DFT results

formula, symmetry, system, functional, remark, result
Ga4Pd2RuCa, "R-3m, no. 166", -, r2SCAN, -, imaginary part of the interband dielectric function at 0.5 eV 34; imaginary part of the interband dielectric function at 0.75 eV 29; imaginary part of the interband dielectric function at 1 eV 21; imaginary part of the interband dielectric function at 1.25 eV 21; imaginary part of the interband dielectric function at 1.5 eV 20; imaginary part of the interband dielectric function at 2 eV 18
In5IrPu, "P4/mmm, no. 123", -, r2SCAN, -, magnetization M 0.0 μB/atom
Sn3InSr, "Pnma, no. 62", -, r2SCAN, -, average Sr Bader charge 1.40 e; average In Bader charge -0.01 e; average Sn Bader charge -0.46 e
Ti10Si7, "P-31m, no. 162", -, r2SCAN, -, bulk modulus K 147 GPa
MoPaTbO6, "P4_2nm, no. 102", -, HSE06, 4f levels left out, calculated band-gap energy 1.8 eV
RuYGeSi, "P2_1/m, no. 11", -, r2SCAN, -, modulus of elasticity in shear 57.0 GPa; Young's modulus 149 GPa; Poisson's ratio ν 0.31; density ρ 6.61 g cm⁻³; bulk modulus 128 GPa; universal elastic anisotropy (A_U) 1.1
Zn4MoV, "F-43m, no. 216", -, r2SCAN, -, "abs. cross section per particle volume (small sphere in water, 400–700 nm) 8.8 μm²/μm³; abs. cross section per particle volume (small sphere in water, 700–1350 nm) 2.9 μm²/μm³"
C9H10BF3N3P, "P2_1, no. 4", -, r²SCAN+rVV10, -, formation energy -0.4 eV per atom
PdEu2BaO5, "P4/mbm, no. 127", -, r2SCAN, -, density ρ 7.97 g cm⁻³
Ba2GdRuO6, Fm-3m, -, r2SCAN, -, zz component of the Ba electric-field-gradient tensor in its principal axis system 0.21 ×10²¹ V/m²; asymmetry parameter of the electric field gradient at Ba 0.04; absolute value of eQV_zz/h at the barium nucleus 1.20 MHz; highest Ba NQR frequency 0.598 MHz; zz component of the Gd electric-field-gradient tensor in its principal axis system -0.31 ×10²¹ V/m²; asymmetry parameter of the electric field gradient at Gd 0.05
Zn2Pd6As, "P4_2/mnm, no. 136", -, r2SCAN, -, Pd 4d contribution to N(E_F) in states per eV per Pd atom 0.31; Zn 3d contribution to N(E_F) in states per eV per Zn atom 0.008; As 4s contribution to N(E_F) in states per eV per As atom 0.097; As 4p contribution to N(E_F) in states per eV per As atom 0.54
HfZn2F8, "C2/m, no. 12", -, HSE06, -, calculated band-gap energy 7.2 eV
RbCH4, Pnma, -, r²SCAN+rVV10, -, Re(ε) at 633 nm -1.4; imaginary part of the relative permittivity at 633 nm 0.31
CuSbAsTe, "R-3m, no. 166", -, r²SCAN+rVV10, -, Re(ε) at 633 nm 4.7; imaginary part of the relative permittivity at 633 nm 10
AgGaO5S, "C2/c, no. 15", -, r²SCAN + spin-orbit coupling, -, electronic band gap at the r2SCAN+SOC level 2.53 eV
Sn2FeF6, "P2_1/c, no. 14", Sn-119 Moessbauer spectrometry, r2SCAN, -, chemical isomer shift of tin relative to SnO2 or CaSnO3 3.38 mm/s; quadrupole splitting ΔE_Q of Sn 1.97 mm/s; zz component of the Sn electric-field-gradient tensor in its principal axis system -23.7 ×10²¹ V/m²; asymmetry parameter of the electric field gradient at Sn 0.09
Fe2P2O7, "P2_1/c, no. 14", -, r²SCAN+U, -, average Fe Bader charge 1.55 e; average P Bader charge 3.90 e; average O Bader charge -1.56 e
SnHfY, "P4/nmm, no. 129", -, r2SCAN, -, saturation magnetic polarisation J_s 0.011 T; spin polarization at the Fermi level -14 %
Pd2PtGa, Fmmm, -, r2SCAN, -, nearest-neighbour bond length d(Pd–Ga) 2.52 Å; nearest-neighbour bond length d(Pt–Ga) 2.53 Å
ZnVGd2As2O2, "P-4m2, no. 115", -, r2SCAN, -, V local moment 2.24 Bohr magnetons
MnFeCoGa, Pmmm, -, r2SCAN, -, formation energy -0.2 eV per atom
Y(SeO4)Cl, C2/m, -, HSE06, -, calculated band-gap energy 4.6 eV
MoY2SiO8, "I-4, no. 82", -, r2SCAN, elastically unstable, elastic stiffness constant C16 60.2 GPa
CsCl-type InY, -, -, r2SCAN, -, bulk modulus K 61 GPa
IrSr2O5, "Pnma, no. 62", -, r2SCAN, -, Weiss temperature -249 K
Pt9CrNb2, "P4/mmm, no. 123", -, r2SCAN, -, d ln μ/d ln V of the magnetic moment μ 0.10; bulk modulus 249 GPa
Hf2PTe, "P6_3/mmc, no. 194", -, r2SCAN, -, density of states at the Fermi level with spin-orbit coupling 0.34 per eV per atom
Ga3Ni4Sc2, "Cmce, no. 64", -, r2SCAN, -, imaginary part of the interband dielectric function at 3 eV 11; imaginary part of the interband dielectric function at 5 eV 7.1
NiBa2AsN, "P4/mmm, no. 123", -, r2SCAN, -, zz component of the N electric-field-gradient tensor in its principal axis system -3.57 ×10²¹ V/m²; asymmetry parameter of the electric field gradient at N 0.00; absolute value of eQV_zz/h at the nitrogen nucleus 1.76 MHz; highest N NQR frequency 1.32 MHz
PtCr3, "Pm-3n, no. 223", -, r2SCAN, "metallic, and in good metals electrons carry most of the heat", K/G 1.31; compressional wave velocity 4.87 km/s; transverse speed of sound 3.00 km/s; average sound velocity 3.31 km/s; Debye temperature θ_D 409 K; minimal lattice thermal conductivity (k_min) 1.0 W m-1 K-1
Al4PtGd2Ge2, "I4/mmm, no. 139", -, r2SCAN, -, absolute value of eQV_zz/h at the aluminum nucleus 13.1 MHz; highest Al NQR frequency 3.66 MHz; zz component of the Ge electric-field-gradient tensor in its principal axis system -0.53 ×10²¹ V/m²; asymmetry parameter of the electric field gradient at Ge 0.07; absolute value of eQV_zz/h at the germanium nucleus 2.50 MHz; highest Ge NQR frequency 0.417 MHz
Ga2IrY2, "C2/m, no. 12", -, r2SCAN, -, bare Drude plasma energy 2.77 eV; minimum Drude plasma frequency over polarization directions 2.07 eV; lowest volume plasmon energy E_p 14.10 eV; solar absorptivity of the opaque material 48 %; visible light transmittance of a 10 nm film 29 %; energy width ΔE of the hyperbolic window 0.00 eV